Computed values

* β-Si3N4(10-10) with 4.5 NH2 and 4.5 NH per nm², etch step (*N)3Si(OH) + H2O(g) → (*N)2Si(OH)2 + *NH (H2O breaking the Si-N back bond, with a neighbouring group of the surface as the proton's relay), 1.32 nm² cell: HSE06-D3(BJ)//r²SCAN+rVV10 with a ωB97M-V cluster correction (remark: not checked against measurements) adsorption energy E$_{ads}$ before reaction (negative = exothermic) -0.59 eV, reaction energy from separated reactants to product -0.17 eV
* PtAl2 (space group Fm-3m), Cu migration by the vacancy mechanism, on Al's site, paired with a vacancy of Al: PBEsol on r²SCAN geometries (remark: not checked against measurements; activation energies built on it missed their lab check) E$_m$ (3D) 0.87 eV, maximum saddle-point energy of the dopant-moving jumps, with the lowest dopant–vacancy pair as zero 0.68 eV
* Ge_Ga near the Al$_2$O$_3$/GaN(0001) interface, 3.5 Å into the GaN from interface 1, the Ga face, (0001), of GaN against Al2O3: HISS (remark: one site in one model; shallow levels aren't counted) thermodynamically stable charge state for all Fermi levels in the GaN gap 1 e
* surface step Ir(CH$_2$CHCH$_2$)(CO)$_3$* + O* → Ir(CH$_2$CCH$_2$)(CO)$_3$* + OH* on an Ir(111) slab carrying 7.4 preadsorbed O atoms per nm², 1.61 nm² cell: rev-vdW-DF2 (remark: the barrier may be far too high, as the path may not begin at the reactant's lowest pose) r(C···H) of the scissile bond in the transition structure 1.29 Å, transition-state H–O distance for the bond being formed 1.36 Å, absolute value of the transition-state imaginary frequency, frozen slab 1176 cm⁻¹, q$_{Bader}$(ads) at the TS -0.52 e, ZPVE correction to the forward barrier height -0.18 eV
* elemental silicon, $\mathrm{Ga_{Si}}$–$\mathrm{Co_{i}}$ complex, charge 0, spin 1, about C3v symmetry, nucleus: Si with 4 Si at 2.35 to 2.36 Å, 4.49 Å from the atom with the most spin, mean of 6 alike: HSE06 (remark: the isotropic part lacks core polarization) ²⁹Si isotropic hyperfine coupling constant -4.71 MHz, anisotropic ²⁹Si hyperfine constant b (A∥ = a + 2b) -0.46 MHz
* rutile germanium(IV) oxide (space group P4$_2$/mnm), $\mathrm{Al_{Ge}}$–$\mathrm{Si_{Ge}}$ complex, charge 0, spin 1/2, about Cs symmetry, nucleus: O with 1 Si at 1.94 Å, 1 Al at 2.01 Å and 1 Ge at 2.02 Å, with the most spin: PBEsol on HSE06 geometries isotropic ¹⁷O hyperfine constant A$_{iso}$ -17.3 MHz, anisotropic ¹⁷O hyperfine coupling constant b (A∥ = a + 2b) -57.0 MHz, ¹⁷O C$_Q$ -1.40 MHz, Voronoi spin population of the atom 0.381 electrons
* amorphous Ga-Zn oxide (Ga:Zn = 5:1), Zn atom (bonded to 4 O; 3.03 Å from the defect) at an O vacancy holding two H (charge +2; as one H on metal and a hydroxyl; the missing O was bonded to 3 Ga; nearest metals Ga at 1.9 Å, Ga at 2.0 Å, Ga at 2.1 Å, Zn at 3.0 Å and Ga at 3.1 Å): r²SCAN (remark: not checked against measurements; a learned potential made the glass; without the cell's charged background, about 0.2 eV higher per unit of positive charge; with the core hole its sign may differ) ΔE$_B$(Zn 1s, initial state) with respect to the pristine-film Zn average 0.11 eV, initial-state contribution to the Zn 1s binding energy shift, referenced to the same atom with no defect present 0.04 eV
* α-Al2O3 (space group R-3c), Mg on Al's site next to Zn on Al's site, charge -1, spin 1/2, about C1 symmetry, nucleus: O with 3 Al at 1.83 to 1.94 Å and 1 Zn at 1.92 Å, 3.92 Å from the atom with the most spin: HSE06 (remark: HSE06, which gave the structure, may spread the hole too far) oxygen-17 hyperfine interaction tensor eigenvalue closest to zero -3.93 MHz, oxygen-17 hyperfine interaction tensor eigenvalue with the middle absolute value -4.02 MHz, principal component of A(¹⁷O) with the largest absolute value -38.2 MHz, core spin-polarisation contribution to A$_{iso}$(¹⁷O) 9.32 MHz
* perovskite (SrZrO$_3$)_8 cell with 1 H inserted interstitially and Al occupying 1 of the Zr positions, lowest arrangement found, stress-free, space group P1, pseudocubic axes a ≤ b ≤ c, single domain at 0 K and fixed strain: r²SCAN+rVV10 with PBEsol's Born charges and ε∞ (remark: this method missed its lab check; the cell is polar, so this may be a frozen ferroelectric's response) smallest eigenvalue of the static dielectric tensor 26.4, second-largest principal static dielectric constant 30.6, largest principal static dielectric constant 50.1
* tetragonal moly disilicide (space group I4/mmm), Re in solid solution, rich limits set by the pure elements or spontaneous vacancies, ignoring other compounds: RPBE on r²SCAN geometries (remark: not checked against measurements; may not be converged with the cell's size; this route is in doubt) Q$_{int}$ (equilibrium, Mo-rich, from the most stable site) 8.06 eV, Q$_{int}$ (equilibrium, Si-rich, from the most stable site) 9.44 eV
* SiCH₃* scission to CH₃* + Si* over Ni-terminated δ-phase Ni₂Si (100) (lattice axes b < a < c) carrying 2.9 preadsorbed PF₃ per nm², supercell area of 1.05 nm²: rev-vdW-DF2 (remark: this method missed its lab check on clean surfaces' barriers) E$_{TS}$ − E$_{IS}$, with the adsorbed reactant as initial state 1.19 eV, reverse barrier referenced to the products adsorbed separately 0.82 eV, transition-state destabilisation relative to the clean surface, both energies referenced to the gas (positive = less stable) 0.30 eV
* diffusion of the Ta vacancy along the (10$\bar{1}$2) twin boundary in WC-type TaN: r²SCAN (remark: not checked against measurements; the defect probably lies lower away from the boundary) segregation energy of the defect from the TaN lattice interior (negative = trapped at the boundary) -0.66 eV
* diamond (carbon), $\mathrm{Pt_{C}}$ center, net spin 0 μB at charge +2 and 1 μB at charge +1: r²SCAN + one-dimensional multiphonon theory with HSE06 coupling (remark: the carrier changes its orbital on the way; other routes probably dominate; such values missed their lab check badly, and real capture can be far faster) hole capture cross section by direct multiphonon emission at room temperature for the defect in charge state +1 2.9e-22 cm²
* 4H-SiC (space group P63mc), C on Si's site next to N on C's site, 4H polytype, charge 0, spin 1/2, on the hexagonal site of C and the quasi-cubic site of Si, about Cs symmetry, nucleus: Si with 4 C at 1.88 to 1.94 Å, 3.05 Å from the atom with the most spin, mean of 2 alike: HSE06 Voronoi spin population of the atom 0.015 electrons, N$_s$↑ − N$_s$↓ in the atom's PAW sphere 0.002 electrons, spin-up minus spin-down p occupation in the atom's PAW sphere 0.005 electrons, d-projected spin magnetization within the atom's PAW sphere 0.002 electrons
* zinc blende Zn$_{0.67}$Mg$_{0.33}$O doped with In on 4.17% of cation sites, charge-compensated by cation vacancies on 2.08% of cation sites, stress-free, one quasi-random Zn29Mg16In2O48 cell: r²SCAN+rVV10 (remark: not checked against measurements) total energy relative to the wurtzite structure 41.3 meV per formula unit
* PH$_3$ on clean GaSb(110), coverage 0.63 per nm², intact: rev-vdW-DF2//r²SCAN+rVV10 (remark: the same calculation in r2SCAN+rVV10 missed its lab check) adsorption energy, negative when adsorption is favourable -0.63 eV
* loss of one H atom from adsorbed (CH₃)₂NNH₂ to the Mo(110) surface, leaving CH₃N(CH₂)NH₂* and H*, at an iodine precoverage of 5.3 atoms per nm², supercell area of 1.12 nm²: optB88-vdW//rev-vdW-DF2 (remark: the same calculation in rev-vdW-DF2 missed its lab check on clean surfaces' barriers; the barrier may be too high, as the path starts above the reactants' lowest state) E$_{TS}$ − E$_{IS}$, with the adsorbed reactant as initial state 0.95 eV, transition-state destabilisation relative to the clean surface, both energies referenced to the gas (positive = less stable) 1.16 eV
* beta-Ga2O3 (space group C2/m), Al on Ga's site next to Zn on Ga's site, charge +1, spin 1, on the Ga site with 4 O at a mean 1.84 Å and the Ga site with 6 O at a mean 2.00 Å, about C1 symmetry, nucleus: O with 3 Ga at 1.87 to 2.03 Å, 3.91 Å from the atom with the most spin: HSE06 spin-up minus spin-down p occupation in the atom's PAW sphere 0.219 electrons
* aqueous cleavage of the Si-O bond of Si(CF$_3$)(OH)$_2$-OSiH$_3$ (a cluster model of a low-k film or a silane's monolayer) by water, 3 further explicit waters, in pure water, associative path: r²SCAN-D4/SMD//B3LYP-D4 (remark: this method missed its lab check) relative Gibbs energy of the post-reaction complex (25 °C, separated reactants as zero) 11.6 kJ mol⁻¹
* bare MgO (100) substrate, C atom (bonded to 3 H and Si; one of 2 alike) of intact adsorbed SiMe2(NMe2)2, coverage 0.71 per nm²: r²SCAN+rVV10 r(C-H) 1.09 Å, r(C-Si) 1.86 Å, Δz above the uppermost heavy atom of the adsorbate-free surface 3.3 Å
* hydroxylated monoclinic HfO2(-111), with 2.3 terminal OH and 2.3 bridging OH per nm², N atom (in C4H12NSi; bonded to 2 C and Si, and to Hf of the surface) of the adsorbed product of the step O-H* + SiH2(NEt2)2 → O-SiH2(NEt2)* + HNEt2, coverage 0.76 per nm²: r²SCAN+rVV10 (remark: the product may have lower forms) min. N-C bond distance 1.50 Å, longest N–C bond length 1.51 Å, r(N-Si) 1.80 Å, bond length between adsorbate N and surface Hf 2.62 Å, Δz above the uppermost heavy atom of the adsorbate-free surface 0.9 Å
* HfZrO4 (space group Pc), Rh on Hf's site, net spin 2 μB at charge +1 and 1 μB at charge 0: HISS (remark: the host also self-traps holes; such barriers missed their lab check, and real ones can be far lower) Marcus hole-capture barrier, q = 0 0.02 eV
* c-boron nitride, $\mathrm{C_{N}}$–$\mathrm{Mg_{B}}$ complex, charge -1, spin 1/2, about C3v symmetry, nucleus: N with 4 B at 1.54 to 1.58 Å, 2.33 Å from the atom with the most spin, mean of 3 alike: PBEsol on HSE06 geometries ¹⁴N Fermi contact hyperfine constant 14.5 MHz, axial part b of the ¹⁴N hyperfine interaction (A∥ = a$_{iso}$ + 2b) 3.23 MHz, ¹⁴N NQCC -0.17 MHz, Voronoi spin population of the atom 0.055 electrons
* C on O's site with added H near the interface of amorphous SiO2 on amorphous InGaZnO4, 1.7 Å into the amorphous InGaZnO4 from interface 1: TASK (remark: one site in one model; a metastable level in HSE06; the passivant doesn't stay bonded at the defect; its depth differs with its charge; the same calculation in HSE06 missed its lab check) E$_t$ − E$_v$ (0/-1), a-InGaZnO$_4$ 1.06 eV
* a-InGaZnO (In:Ga:Zn = 5:1:6), Zn atom (with a share of the trapped electrons; neighbours O at 2.00, 2.24 and 2.26 Å; H at 1.67 Å; nearest metal Zn at 2.46 Å; 1.67 Å from the defect) at an O vacancy with one H 2.7 Å away (charge -1; as H on metal; the missing O was bonded to 1 In and 3 Zn; the metals nearest to the vacant site are Zn at 1.6 Å, Zn at 1.8 Å, In at 2.0 Å, Zn at 2.2 Å and Zn at 3.1 Å): r²SCAN ΔSCF (remark: not checked against measurements; a learned potential made the glass; it may ionize in a larger cell; metals trap two of the electrons, and in HSE06 such forms are almost never as stable as charge +1; without the cell's charged background, about 0.2 eV higher per unit of positive charge) Zn 2p core-level binding energy shift relative to the Zn average in the defect-free film -0.33 eV
* the aqueous oxidation of the Si-Si bond of SiF3-SiH3 (a cluster model of silicon) by ClO⁻, 3 further explicit waters, etchant at 1 mol/L, multistep oxidation: ωB97M-V/SMD//B3LYP-D4 (remark: this method missed its lab check; no saddle was found, so a constrained structure stands in for it) Gibbs energy of activation for TS1 measured from the separated reactants (Si-O formation and H transfer, 25 °C) 37.9 kJ mol⁻¹
* Pd_Sc in ScSi(010) (Sc termination, depth 2.6 Å), axes c < a < b: BEEF-vdW on rescaled rev-vdW-DF2 geometries (remark: the same calculation in rev-vdW-DF2 missed its lab check on pure metals) ΔE$_{sub}$ (Pd from Pd(s), Sc to Sc(s)) 1.46 eV, energy of the impurity at this site relative to the same kind of site 4.8 Å deep (negative means more stable here) 0.05 eV
* indium monoarsenide, $\mathrm{Sn_{As}}$ center, charge +1, 2 unpaired electrons, no free-carrier scattering, 1e20 defects/cm³: r²SCAN + T-matrix and Boltzmann transport (remark: this method missed its lab check on dopants that give free carriers; the defect's scattering is probably a little low; leaves out scattering by the defect's spin or reorientation; rough, as its electronic state depends on the k-points; the host's gap nearly or wholly closes in this functional; sensitive to a small gap between the defect's levels) κ$_{lat}$(200 K) 16.5 W/mK, κ$_{lat}$(400 K) 9.43 W/mK, κ$_{lat}$(600 K) 6.58 W/mK
* zinc diffusion along the (11$\bar{2}$2)[1$\bar{1}$00] symmetric tilt grain boundary in hexagonal close-packed ruthenium: r²SCAN (remark: this method missed its lab check) Zn_Ru–V_Ru pair migration barrier along [1$\bar{1}$00] 1.88 eV, Zn_Ru–V_Ru pair migration barrier along [11$\bar{2}$$\bar{3}$] 1.40 eV
* SiO$_2$/Si(001) (model 2), Si dangling bond (backed by three Si, a model of the Pb1 centre) near the interface, 1.1 Å into the Si from interface 2, total charge 0, reaction: Si• + HF → Si-F + H: HISS (remark: one path at one site in one model; the released atom ends up bonded, not free; an end point may not be fully relaxed; the products have a lower arrangement; not checked against measurements) barrier height for the reverse reaction 1.59 eV, energy of the final state relative to the initial state -0.11 eV
* orthorhombic zirconium disilicide (space group Cmcm), $\mathrm{Na_{Zr}}$ center: r²SCAN QTAIM atomic charge q(Na) 0.79 e, Na magnetic moment 0 μB, V$_{rel}$ 3.3 Å^3, shortest sodium-silicon distance 2.72 Å
* (100)-oriented Si$_{0.5}$Ge$_{0.5}$ with a 2×1 surface whose dimer atoms each carry one F, etch step (*Si)GeF3 + HF(g) → *SiH + GeF4(g) (HF breaking the last Ge-Si back bond; once the site has reacted with 2 F2), at the Ge that starts bonded to F at 1.70, F at 1.76, F at 1.76, F at 2.27 and Si at 2.37 Å, whose 2.37 Å bond breaks, 1.22 nm² cell: HSE06-D3(BJ)//r²SCAN+rVV10 (remark: its k-points omit Γ, so the gap may be too wide; may include the relief of strain in an etched pit; one random arrangement of the alloy; other bonds change too) calculated thin-slab E$_{gap}$ incl. surface states after reaction and desorption of any volatile product 2.07 eV, vacuum-aligned highest occupied level of the product slab, free of gaseous products -7.36 eV, lowest unoccupied energy level of the slab relative to vacuum after the reaction step and removal of any gaseous product -5.29 eV